First-principles data

an InY8Se4(101) slab (space group I4/m) (7.5 Å film) was studied in r2SCAN, where its γ_surf equals 1.03 J/m².

Within rev-vdW-DF2, the (001) surface of Ta3GeSi5 (space group C2) (6.6 Å film) (remark: doubtful: it includes the strain energy of another functional's geometry) is found to have a γ_surf of 2.61 J/m².

Within r²SCAN+SOC, the (001) surface of TaRh (space group P2/m) (4.5 Å film) is found to have a γ_surf of 2.24 J/m².

Within PET-OMat-S (machine-learned potential), a rocksalt NpN(001) slab (14.4 Å film) is found to have a γ_surf of 1.14 J/m².

The (11-20) surface of FeCo3Pd2 (space group P3m1) (7.8 Å film) was studied in EAM (force field), where its γ_surf equals 1.89 J/m².

Within PET-OMAD-S (machine-learned potential), a cubic BAs(110) slab (22.0 Å film) is found to have a γ_surf of 1.62 J/m².

an Au2MgCa(10-10) slab (space group R-3m) (9.4 Å film) was studied in PET-MAD-S 1.6 (machine-learned potential), where its γ_surf equals 0.91 J/m².

Within HISS, an AgYSSe(10-11) slab (space group R-3m) (11.2 Å film) (remark: doubtful: it includes the strain energy of another functional's geometry) is found to have a γ_surf of 0.86 J/m².

The (001) surface of Bi2O2S (space group Pnnm) (7.6 Å film) was studied in vdW-DF3-opt1 (remark: doubtful: it includes the strain energy of another functional's geometry), where its γ_surf equals 0.73 J/m².

a SnRhZrLi(110) slab (space group F-43m) (4.5 Å film) was studied in r²SCAN+rVV10 (remark: doubtful: it includes the strain energy of another functional's geometry), where its γ_surf equals 1.70 J/m².

a CuNiTe(001) slab (space group P4/nmm) (11.5 Å film) was studied in SCAN+rVV10 (remark: doubtful: it includes the strain energy of another functional's geometry), where its γ_surf equals 0.68 J/m².

Within SevenNet-0 (machine-learned potential), an IrBa2O4(100) slab (space group I4/mmm) (4.0 Å film) is found to have a γ_surf of 0.50 J/m².

Within HSE06, a CuPt2Co2(110) slab (space group Imm2) (6.4 Å film) (remark: doubtful: it includes the strain energy of another functional's geometry) is found to have a γ_surf of 1.38 J/m².

an Al3NiPtRh(110) slab (space group P4mm) (8.3 Å film) was studied in PBEsol, where its γ_surf equals 1.66 J/m².

Within LDA, a C54 Al2Ru(010) slab (12.0 Å film) (remark: doubtful: it includes the strain energy of another functional's geometry) is found to have a γ_surf of 2.68 J/m².

a GaLa2Te(11-20) slab (space group R-3m) (6.5 Å film) was studied in r²SCAN+SOC (remark: doubtful: it includes the strain energy of another functional's geometry), where its γ_surf equals 0.86 J/m².